{"compound": "trigonal BiTeBr", "space_group": "No. 156", "method": "r²SCAN+D4", "shear modulus μ [GPa]": 12, "Young's modulus [GPa]": 29}
{"compound": "tetragonal Cu2YSi2", "space_group": "No. 139", "system": "(101) face", "method": "GGA-PBEsol", "electron work function [eV]": 3.25}
{"compound": "tetragonal SnPd5Se2", "space_group": "No. 139", "method": "r²SCAN+rVV10", "enthalpy of formation [eV atom⁻¹]": -0.42}
{"compound": "Zr12Tl3Sn", "space_group": "Im-3m", "system": "(111) surface", "method": "r²SCAN", "electron work function [eV]": 4.10}